[r2SCAN] LaMg₉Ag₂ (space group I4₁/amd): unscreened plasma energy of free electrons = 3.27 eV, least unscreened plasma energy over polarisations = 2.79 eV, lowest plasmon = 10.12 eV, plasmonic quality −ε1/ε2 at 633 nm = 1.0, sunlight absorbed by an opaque piece = 28 %, daylight through a 10 nm film = 26 %
[r2SCAN+rVV10] SrIn₂Bi₂ (space group P6₃/mmc): bulk modulus = 37 GPa
[r2SCAN shifted to the HSE06 gap] Ba₄Pb₂Zn₄B₁₄O₃₁ (space group P1): refractive index at 589 nm (at 35° from c) = 1.71, refractive index at 589 nm (at 28° from a) = 1.77, refractive index at 589 nm (at 21° from b) = 1.79
[r2SCAN] HfCr₂CP (space group Cmcm): states at the Fermi level per eV per atom of its element (Hf 5d) = 0.41, states at the Fermi level per eV per atom of its element (Cr 3d) = 0.73, states at the Fermi level per eV per atom of its element (C 2p) = 0.063, states at the Fermi level per eV per atom of its element (P 3p) = 0.075
[r2SCAN+U+rVV10] CrSbBr₆ (space group C2): volume = 30.4 Å³/atom
[r2SCAN+rVV10] C₁₈H₂₆K₂N₂O₄S₄ (space group P1̄): bulk modulus = 17 GPa
[r2SCAN+U] Mn₃Fe₃Te₂O₁₆ (space group P1): nearest neighbours (Mn–O) = 1.84 Å, nearest neighbours (Te–O) = 1.89 Å, nearest neighbours (Fe–O) = 1.94 Å
[r2SCAN] Au₂ZnIn (space group Pmmn): computed band gap = 0.00 eV
[r2SCAN+rVV10 shifted to the HSE06 gap] Na2PuGeSe4 (space group P2/m): refractive index at long wavelengths = 3.26, electronic permittivity = 10.6, refractive index at 589 nm = 2.87, birefringence at long wavelengths = 0.987, birefringence at 589 nm = 0.344, onset of direct absorption at 1 per μm = 0.74 eV
[r2SCAN] La₅Au₃ (space group C2/m): states at Fermi level with spin-orbit coupling = 1.07 per eV per atom
[r2SCAN] LiPdPt₆ (space group Fm3̄m): mean Bader charge (Li) = 0.87 e, mean Bader charge (Pd) = 0.18 e, mean Bader charge (Pt) = -0.18 e
[r2SCAN] EuNb₂O₆ (space group Pnma): volume = 12.9 Å³/atom
[r2SCAN] Pt₃Ga (space group I4/mcm): mean Bader charge (Pt) = -0.33 e, mean Bader charge (Ga) = 1.00 e
[HSE06] Na₂YGaCl₆ (space group R3): computed least direct gap = 4.97 eV, computed band gap with spin-orbit coupling = 4.83 eV
[r2SCAN+U+rVV10] NiF3 (space group C2/m): energy above hull = 79 meV/atom, density = 4.16 g/cm³
[r2SCAN+rVV10] Cs₄CuP₂ (space group R3̄m): magnetisation = 0.041 T, spin polarisation at Fermi level = -100 %
[r2SCAN] CZSiS (space group Pmn2₁): distance to the next valence band = 0.11 eV
[r2SCAN+rVV10] Rb₂TlSbCl₆ (space group P2₁/c): field gradient Vzz (Rb) = -1.87 ×10²¹ V/m², field gradient's asymmetry (Rb) = 0.60, quadrupole coupling size (Rb) = 6.05 MHz, highest NQR line (Rb) = 3.20 MHz, field gradient Vzz (Tl) = 3.40 ×10²¹ V/m², field gradient's asymmetry (Tl) = 0.64
[r2SCAN] CsHF₃ (space group P2₁/c): computed band gap = 2.73 eV
[r2SCAN] Mg₃HfIn₄ (space group I4/mmm): nearest neighbours (Hf–In) = 3.11 Å, nearest neighbours (Mg–In) = 3.11 Å
[HSE06] pseudobrookite iron(III) titanate: computed band gap = 3.56 eV [lab value: band gap = 2.2 eV]
[r2SCAN] BaMg9Pt2 (space group I41/amd): shear modulus = 20.1 GPa, Young's modulus = 52.9 GPa, Poisson ratio = 0.32, density = 4.62 g/cm³, hydrostatic bulk modulus = 48.2 GPa, universal anisotropy index = 0.39
[r2SCAN+rVV10] VTe₄At (space group P1̄): electrons per atom (filled shells, V 3d) = 3.9, band centre from the valence band top (filled shells, V 3d) = -1.73 eV, electrons per atom (filled shells, Te 5s) = 1.9, band centre from the valence band top (filled shells, Te 5s) = -11.19 eV, electrons per atom (filled shells, Te 5p) = 4.1, band centre from the valence band top (filled shells, Te 5p) = -2.97 eV
[r2SCAN] MnTi₃Te₆ (space group R3̄): nearest neighbours (Ti–Te) = 2.79 Å, nearest neighbours (Mn–Te) = 2.84 Å
[r2SCAN] Cu2InGa2 (space group P63/mmc): colour CIELAB (L*) = 90, colour CIELAB (a*) = -2, colour CIELAB (b*) = -1, colour CIELAB (C*) = 3
[r2SCAN+rVV10] C₃H₉Br₃P₂ (space group P2₁/c): nearest neighbours (C–H) = 1.09 Å, nearest neighbours (C–P) = 1.79 Å, nearest neighbours (P–Br) = 2.29 Å, nearest neighbours (P–P) = 2.29 Å
[r2SCAN+rVV10] C18H10Ca2CuO14 (space group P-1): elastic constant (C45) = -4.7 GPa, elastic constant (C46) = -4.5 GPa, elastic constant (C56) = -1.0 GPa
[r2SCAN] TbDyO₂Se (space group P3m1): volume = 17.4 Å³/atom
[r2SCAN+rVV10] ordered Na₀.₅Li₀.₅AgCl₃ (space group C2/c): mean Bader charge (Na) = 0.87 e, mean Bader charge (Li) = 0.91 e, mean Bader charge (Ag) = 0.81 e, mean Bader charge (Cl) = -0.57 e
[r2SCAN] RbBa(CO₃)F (space group P6̄m2): computed band gap = 4.57 eV
[r2SCAN+rVV10] Sr2SnSe2S2 (space group P21/m): electron effective mass = 0.48 m_e
[r2SCAN+U+rVV10] NaCaMnBr₆ (space group P312): states at the Fermi level per eV per atom of its element (Ca 3d) = 0.041, states at the Fermi level per eV per atom of its element (Mn 3d) = 1.42, states at the Fermi level per eV per atom of its element (Br 4p) = 0.85